| Formula | Functional | Remark | Schottky barrier Φn [eV] | Schottky barrier Φp [eV] |
|---|---|---|---|---|
| YB2 on top of SiGe (110) | r2SCAN with HSE06 band edges | this method failed its lab check | 0.79 | 0.24 |